tetragonal spinel Cu2GeO4, pair of Cu_Ge and Ge_Cu antisite defects, charge: 0 by r2SCAN meta-GGA → energy to exchange two nearby atoms 2.56 eV
orthorhombic Ba2VN3 (Cmce, no. 64), S_N center, crystallographic site 8f, atomic coordinates (0, 0.1, 0.37) by r2SCAN with HSE06 band edges (remark: further charges may be stable) → transition level above valence band (+1/0) 1.99 eV, transition level below conduction band (+1/0) 0.42 eV
C40 VSi2, (10-11)-oriented surface, outermost layer Si, subsurface VSi by r2SCAN meta-GGA → work function 4.64 eV; vs measured: VSi2 (P6222): work function 3.2 eV (298 K)
triclinic MnSb2F12 (P-1, no. 2), (011)-oriented surface, outermost layer F, subsurface F and F by r2SCAN+U+rVV10 → outer atoms move out from slab middle (F) 0.59 Å
orthorhombic Y3AlO6 (Cmc21, no. 36), Mg_Y center, 8b lattice site, (x, y, z) = (0.19, 0.39, 0.04), growth limit where this defect forms most easily by r2SCAN with HSE06 band edges → formation energy with Fermi level at valence band top (charge +1) 0.82 eV, formation energy with Fermi level at valence band top (charge 0) 1.67 eV, formation energy with Fermi level at valence band top (charge -1) 3.11 eV
monoclinic Cs2NaCoF6 (C2/m, no. 12), (11-1)-oriented surface, outermost layer Cs, subsurface F by r2SCAN+U → moment within spheres of topmost atoms (Co) 3.12 μB
monoclinic Ca4GeN4 (P21/c, no. 14), V_Ge center by r2SCAN with HSE06 band edges → unpaired electrons (charge +4) 0.00, unpaired electrons (charge +3) 1, unpaired electrons (charge +2) 0.00, unpaired electrons (charge +1) 1, unpaired electrons (charge 0) 0.00, unpaired electrons (charge -1) 1
monoclinic MgAu2F8 (P21/c, no. 14), S_F center, Wyck. 4e, frac. coords 0.43 0.7 0.28, defect's lowest-energy growth limit by r2SCAN with HSE06 band edges → formation energy with Fermi level at valence band top (charge +1) 3.51 eV, formation energy with Fermi level at valence band top (charge 0) 5.26 eV, formation energy with Fermi level at valence band top (charge -1) 8.84 eV
tetragonal ThNBr (P4/nmm, no. 129), Th_i center by r2SCAN+rVV10 with HSE06 band edges → transition level above valence band (0/-1) 2.99 eV, transition level below conduction band (0/-1) 0.64 eV, transition level above valence band (-1/-2) 3.40 eV, transition level below conduction band (-1/-2) 0.22 eV
tetragonal Mn2Ga5 (P4/mbm, no. 127), (310)-oriented surface, outermost layer Ga, subsurface Mn by r2SCAN meta-GGA → tensile surface stress averaged over directions 1.0 N/m
monoclinic LiInCl4 (C2/m, no. 12) by r2SCAN+rVV10 → computed least direct gap 3.74 eV
3R-MoTe2 (R3m), interstitial Te, in the growth that favours it most by r2SCAN+rVV10 with HSE06 band edges (remark: further charges may be stable) → formation energy with Fermi level in mid gap 3.77 eV